formula & theory & remark & result \\
\hline
F-43m InP (110) deposited on F-43m BeTe (110) & r2SCAN+rVV10 & - & separation work 1.48 J/m2; shortest distance across the interface 2.13 Å; interface dipole potential -0.0329 eV \\
Im-3m Nb(110) on Fm-3m Au(110) & r2SCAN+rVV10 & - & separation work 3.96 J/m2; shortest distance across the interface 2.73 Å; interfacial contact potential -0.371 eV \\
amorphous Pr0.5Zr0.5O1.07N0.46 on 4H-SiC & r2SCAN with hybrid band edges & a learned potential made the glass; 4f levels left out & valence-edge offset (barrier for holes) 0.676 eV \\
P-3m1 SnS2 (0001) deposited on Fm-3m NaI (100) & r2SCAN+rVV10 & - & separation work 0.191 J/m2; shortest distance across the interface 3.67 Å; interface dipole potential 0.0232 eV \\